[PBEsol] CdHgSSe in R3m, neutral antisite Hg on the Se sublattice, biaxially strained by -3% in the (0001) plane (ordered-cell indices), supercell of 28 atoms: mean outward shift of the defect site's first shell of neighbours = -0.039 Å, largest shift of a host atom = 0.790 Å